Simulation summary

BaCu2Si2O7 (Pnma) (at 300 K) was studied in r2SCAN, where its 3rd-order/2nd-order force ratio in percent for thermal displacements with classical statistics equals 15, its four-phonon percentage of the total scattering rate of heat-carrying phonons equals 10 and its percentage of κ_lat carried by phonon coherences equals 14.
pyrochlore Mn2Er2O7 (at 600 K) was studied in r2SCAN+U, where its 3rd-order/2nd-order force ratio in percent for thermal displacements with classical statistics equals 18, its four-phonon percentage of the total scattering rate of heat-carrying phonons equals 25 and its percentage of κ_lat carried by phonon coherences equals 28.
Within r2SCAN+U, TaFeMg2O6 (R3) (at 300 K) is found to have a 3rd-order/2nd-order force ratio in percent for thermal displacements with classical statistics of 15, a four-phonon percentage of the total scattering rate of heat-carrying phonons of 4 and a percentage of κ_lat carried by phonon coherences of 4.
InZr3F15 (R-3c) (at 300 K) was studied in r2SCAN, where its 3rd-order/2nd-order force ratio in percent for thermal displacements with classical statistics equals 16, its four-phonon percentage of the total scattering rate of heat-carrying phonons equals 19 and its percentage of κ_lat carried by phonon coherences equals 34.
Within r2SCAN, Ag2LaO4 (C2/c) (at 300 K) is found to have a 3rd-order/2nd-order force ratio in percent for thermal displacements with classical statistics of 18, a four-phonon percentage of the total scattering rate of heat-carrying phonons of 4 and a percentage of κ_lat carried by phonon coherences of 3.
Within r2SCAN+rVV10, YbCsS2 (P63/mmc) (at 300 K) is found to have a 3rd-order/2nd-order force ratio in percent for thermal displacements with classical statistics of 21, a four-phonon percentage of the total scattering rate of heat-carrying phonons of 23 and a percentage of κ_lat carried by phonon coherences of 1.
Within r2SCAN+U+rVV10, MoSnO2 (P2/c) (at 300 K) is found to have a 3rd-order/2nd-order force ratio in percent for thermal displacements with classical statistics of 18, a four-phonon percentage of the total scattering rate of heat-carrying phonons of 17 and a percentage of κ_lat carried by phonon coherences of 2.
PtZnMgO4 (Imma) (at 300 K) was studied in r2SCAN, where its 3rd-order/2nd-order force ratio in percent for thermal displacements with classical statistics equals 15, its four-phonon percentage of the total scattering rate of heat-carrying phonons equals 6 and its percentage of κ_lat carried by phonon coherences equals 1.
Within r2SCAN+rVV10, CuAg2PTe4 (I-4) (at 300 K) is found to have a 3rd-order/2nd-order force ratio in percent for thermal displacements with classical statistics of 26, a four-phonon percentage of the total scattering rate of heat-carrying phonons of 25 and a percentage of κ_lat carried by phonon coherences of 23.
ErAl3B4O12 (R32) (at 600 K) was studied in r2SCAN, where its 3rd-order/2nd-order force ratio in percent for thermal displacements with classical statistics equals 16, its four-phonon percentage of the total scattering rate of heat-carrying phonons equals 10 and its percentage of κ_lat carried by phonon coherences equals 21.
PtCa4O6 (R-3c) (at 600 K) was studied in r2SCAN, where its 3rd-order/2nd-order force ratio in percent for thermal displacements with classical statistics equals 22, its four-phonon percentage of the total scattering rate of heat-carrying phonons equals 16 and its percentage of κ_lat carried by phonon coherences equals 32.
Within r2SCAN+rVV10, SrAgBiSe3 (P21/m) (at 300 K) is found to have a 3rd-order/2nd-order force ratio in percent for thermal displacements with classical statistics of 23, a four-phonon percentage of the total scattering rate of heat-carrying phonons of 11 and a percentage of κ_lat carried by phonon coherences of 24.
MgSbF5 (P21/c) (at 300 K) was studied in r2SCAN, where its 3rd-order/2nd-order force ratio in percent for thermal displacements with classical statistics equals 19, its four-phonon percentage of the total scattering rate of heat-carrying phonons equals 15 and its percentage of κ_lat carried by phonon coherences equals 36.
full-Heusler TiFe2Si (at 600 K) was studied in r2SCAN, where its 3rd-order/2nd-order force ratio in percent for thermal displacements with classical statistics equals 13, its four-phonon percentage of the total scattering rate of heat-carrying phonons equals 16 and its percentage of κ_lat carried by phonon coherences equals 1.
Within r2SCAN+U, In2FeO4 (I41/amd) (at 600 K) is found to have a 3rd-order/2nd-order force ratio in percent for thermal displacements with classical statistics of 25, a four-phonon percentage of the total scattering rate of heat-carrying phonons of 17 and a percentage of κ_lat carried by phonon coherences of 12.
Bi2NiFeHf2 (I-42d) (at 300 K) was studied in r2SCAN, where its 3rd-order/2nd-order force ratio in percent for thermal displacements with classical statistics equals 12, its four-phonon percentage of the total scattering rate of heat-carrying phonons equals 4 and its percentage of κ_lat carried by phonon coherences equals 2.
Within r2SCAN+U, CaVF4 (I41md) (at 300 K) is found to have a 3rd-order/2nd-order force ratio in percent for thermal displacements with classical statistics of 22, a four-phonon percentage of the total scattering rate of heat-carrying phonons of 15 and a percentage of κ_lat carried by phonon coherences of 11.
V2CoBaO8 (P-3) (at 600 K) was studied in r2SCAN+U, where its 3rd-order/2nd-order force ratio in percent for thermal displacements with classical statistics equals 22, its four-phonon percentage of the total scattering rate of heat-carrying phonons equals 14 and its percentage of κ_lat carried by phonon coherences equals 30.
Within r2SCAN, Y2CaS4 (Pnma) (at 600 K) is found to have a 3rd-order/2nd-order force ratio in percent for thermal displacements with classical statistics of 25, a four-phonon percentage of the total scattering rate of heat-carrying phonons of 9 and a percentage of κ_lat carried by phonon coherences of 18.
Ba7CrB6O18 (P-1) (at 600 K) was studied in r2SCAN+U, where its 3rd-order/2nd-order force ratio in percent for thermal displacements with classical statistics equals 22, its four-phonon percentage of the total scattering rate of heat-carrying phonons equals 16 and its percentage of κ_lat carried by phonon coherences equals 54.
Within r2SCAN+U, BiNi2ScO6 (R3) (at 600 K) is found to have a 3rd-order/2nd-order force ratio in percent for thermal displacements with classical statistics of 23, a four-phonon percentage of the total scattering rate of heat-carrying phonons of 6 and a percentage of κ_lat carried by phonon coherences of 8.
Within r2SCAN, Cr2AlMnSe6 (R3) (at 300 K) is found to have a 3rd-order/2nd-order force ratio in percent for thermal displacements with classical statistics of 19, a four-phonon percentage of the total scattering rate of heat-carrying phonons of 4 and a percentage of κ_lat carried by phonon coherences of 4.
MoCr2Ba3O9 (P63/mmc) (at 600 K) was studied in r2SCAN+U, where its 3rd-order/2nd-order force ratio in percent for thermal displacements with classical statistics equals 22, its four-phonon percentage of the total scattering rate of heat-carrying phonons equals 9 and its percentage of κ_lat carried by phonon coherences equals 16.
Within r2SCAN, AgAsTeO6 (P-31c) (at 600 K) is found to have a 3rd-order/2nd-order force ratio in percent for thermal displacements with classical statistics of 17, a four-phonon percentage of the total scattering rate of heat-carrying phonons of 19 and a percentage of κ_lat carried by phonon coherences of 16.
Ba2FeB2O6 (P-1) (at 600 K) was studied in r2SCAN+U, where its 3rd-order/2nd-order force ratio in percent for thermal displacements with classical statistics equals 21, its four-phonon percentage of the total scattering rate of heat-carrying phonons equals 26 and its percentage of κ_lat carried by phonon coherences equals 32.
Within r2SCAN, rutile SnO2 (P42/mnm) (at 600 K) is found to have a 3rd-order/2nd-order force ratio in percent for thermal displacements with classical statistics of 18, a four-phonon percentage of the total scattering rate of heat-carrying phonons of 8 and a percentage of κ_lat carried by phonon coherences of 1.
Within r2SCAN, wurtz-stannite CdLi2GeO4 (at 300 K) is found to have a 3rd-order/2nd-order force ratio in percent for thermal displacements with classical statistics of 18, a four-phonon percentage of the total scattering rate of heat-carrying phonons of 6 and a percentage of κ_lat carried by phonon coherences of 4.
MgTa2O6 (P42/mnm) (at 600 K) was studied in r2SCAN, where its 3rd-order/2nd-order force ratio in percent for thermal displacements with classical statistics equals 20, its four-phonon percentage of the total scattering rate of heat-carrying phonons equals 20 and its percentage of κ_lat carried by phonon coherences equals 24.
CaF2 (P42/mnm) (at 300 K) was studied in r2SCAN, where its 3rd-order/2nd-order force ratio in percent for thermal displacements with classical statistics equals 22, its four-phonon percentage of the total scattering rate of heat-carrying phonons equals 19 and its percentage of κ_lat carried by phonon coherences equals 5.
Sr6ScAl(BO3)6 (R-3) (at 600 K) was studied in r2SCAN, where its 3rd-order/2nd-order force ratio in percent for thermal displacements with classical statistics equals 18, its four-phonon percentage of the total scattering rate of heat-carrying phonons equals 11 and its percentage of κ_lat carried by phonon coherences equals 33.
Mn4La2Ba2O11 (Cmmm) (at 300 K) was studied in r2SCAN+U, where its 3rd-order/2nd-order force ratio in percent for thermal displacements with classical statistics equals 16, its four-phonon percentage of the total scattering rate of heat-carrying phonons equals 6 and its percentage of κ_lat carried by phonon coherences equals 12.
Within r2SCAN, ThOS (P4/nmm) (at 600 K) is found to have a 3rd-order/2nd-order force ratio in percent for thermal displacements with classical statistics of 17, a four-phonon percentage of the total scattering rate of heat-carrying phonons of 8 and a percentage of κ_lat carried by phonon coherences of 4.